WC run on Ti3Ni3Al2 (Pm, no. 6) (remark: doubtful: it includes the strain energy of another functional's geometry) finished: energy of formation = -0.4 eV/atom
MACE-MPA-0 (machine-learned potential) run on YScP2 (P4/mmm) finished: volume = 21 Å³/atom